NbAl3 (I4/mmm), Ni diffusing by the vacancy mechanism, on Al's site, paired with a vacancy of Al | r²SCAN | Bader charge on Ni in the most stable configuration -1.28 e | magnetic moment of Ni in the lowest-energy state 0 μB | ground-state relaxation volume -5.8 Å3 | minimum Ni-Al distance in the ground state 2.60 Å | minimum Ni-Nb distance in the ground state 2.89 Å
extra Ni atom in amorphous phosphosilicate with eight Si per P, charge -1, mean over cells' lowest sites | r²SCAN (remark: the glass is a bond-switching model) | net atomic charge of Ni from Bader analysis 0.51 e | total magnetization 1 μB
MoP (P-6m2), Ni-on-Mo substitution | r²SCAN | q_Bader(Ni) 0.26 e | μ(Ni) 0 μB | relaxation volume ΔV_rel -1.8 Å3 | nearest Ni–P separation 2.27 Å | nearest Ni–Mo separation 2.91 Å
added Ni atom in a-Y2Si2O7, charge +1, mean over cells | r²SCAN (remark: a learned potential made the glass) | Bader atomic charge of Ni at the TS of the hop 0.70 e | total spin magnetic moment at the top of the migration barrier 1 μB | nearest-neighbor distance of Ni at the transition state of migration 1.92 Å | elastic strain energy of the glass network at the migration transition state 1.19 eV
added Ni atom in a-Nb2O5, charge 0, mean over cells | r²SCAN (remark: a learned potential made the glass; charge or spin leaves the guest in some cells; an electronic state is unsure) | Ni Bader charge, initial configuration of migration 0.73 e | total spin magnetic moment at the initial NEB endpoint 0.0 μB | nearest-neighbor distance of Ni in the initial state of migration 1.91 Å | strain energy of the glass in the initial state of migration 1.32 eV
added Ni atom in a-SrTiO3, charge 0, mean over cells | r²SCAN (remark: a learned potential made the glass) | Bader atomic charge of Ni at the TS of the hop 0.29 e | total spin magnetic moment at the top of the migration barrier 0.0 μB | nearest-neighbor distance of Ni at the transition state of migration 1.86 Å | elastic strain energy of the glass network at the migration transition state 0.99 eV